First-principles data

With r²SCAN, we obtain for ZnV2O4 [Fd-3m] (remark: not the ground state) a ΔH_f of -2.4 eV per atom.

With vdW-DF, we obtain for triclinic La3Cs3Te2S4 [No. 1] (remark: doubtful: it includes the strain energy of another functional's geometry) a ΔH_f of -2.0 eV per atom.

With PET-MAD-S 1.6 (machine-learned potential), we obtain for monoclinic Ga3InAsSb3 [No. 8] a ΔH_f of 0.0 eV per atom.

With optB88-vdW, we obtain for orthorhombic WTi5 [No. 65] (remark: doubtful: it includes the strain energy of another functional's geometry) a ΔH_f of 0.0 eV per atom.

Calculations on tetragonal In2LiSbS2 [No. 119] with GGA-PBEsol yield a ΔH_f of -0.6 eV per atom.

Calculations on trigonal NbWS2Se2 [No. 156] with HSE06+D3(BJ) yield a ΔH_f of -0.9 eV per atom.

Calculations on tetragonal ZnPd2V [No. 123] with r²SCAN yield a ΔH_f of -0.4 eV per atom.

With GGA-PBEsol, we obtain for monoclinic MgCu2SiSe2Te2 [No. 5] a ΔH_f of -0.4 eV per atom.

With DFT-LDA, we obtain for Cs2CdGeS4 [I-4] a ΔH_f of -1.0 eV per atom.

With DFT-LDA, we obtain for TlMgYCl6 [P312] a ΔH_f of -2.0 eV per atom.

Calculations on tetragonal Sc2O2ClI [No. 99] with r²SCAN yield a ΔH_f of -3.0 eV per atom.

Calculations on hexagonal Pd3Nb [No. 194] with rMS-RPBEl (remark: doubtful: it includes the strain energy of another functional's geometry) yield a ΔH_f of -0.5 eV per atom.

Calculations on triclinic AsP3O4F4 [No. 1] with DFT-LDA (remark: doubtful: it includes the strain energy of another functional's geometry) yield a ΔH_f of -2.1 eV per atom.

With SevenNet-l3i5 (machine-learned potential), we obtain for tetragonal YTeF [No. 129] (remark: doubtful: it relaxed to a cell whose proportions differ from the given one's by over 8%) a ΔH_f of -2.1 eV per atom.

Calculations on orthorhombic AgV2 [No. 69] with HSE yield a ΔH_f of 0.2 eV per atom.

Calculations on Mo4Al3 [P6/mmm] with HSE yield a ΔH_f of -0.1 eV per atom.

Calculations on orthorhombic MoTiSi4 [No. 22] with r2SCAN+SOC yield a ΔH_f of -0.5 eV per atom.

Calculations on monoclinic Nb2SrS6 [No. 12] with SevenNet-0 (machine-learned potential) yield a ΔH_f of -1.1 eV per atom.

With SevenNet-l3i5 (machine-learned potential), we obtain for Nb8Sn [Fmmm] a ΔH_f of 0.0 eV per atom.

With HSE, we obtain for tetragonal Mo5V2Ta [No. 139] a ΔH_f of -0.1 eV per atom.

Calculations on orthorhombic ZnGa2In [No. 47] with r²SCAN yield a ΔH_f of 0.1 eV per atom.

Calculations on monoclinic V2MgO2F8 [No. 12] with DFT-LDA yield a ΔH_f of -3.1 eV per atom.

Calculations on AuCu2Zn [I-4m2] with PET-OMat-S (machine-learned potential) yield a ΔH_f of -0.1 eV per atom.

With MACE-MPA-0+D3(BJ) (machine-learned potential), we obtain for orthorhombic Cs2P2S5O [No. 44] a ΔH_f of -1.1 eV per atom.